{"compound": "IrRhAl2", "space_group": "Fm-3m", "method": "r2SCAN", "volume [Å³/atom]": 13}